r2SCAN+rVV10 predicts that the reaction MoCl5 → MoCl4(Cl)* + Cl* (in which the surface's Si-Cl bond parts, with what it took from the surface in brackets) on α-cristobalite SiO2(101) with 4.9 Cl per nm² (1.63 nm² cell) has a newly formed Cl-Si bond length in the product of 2.02 Å.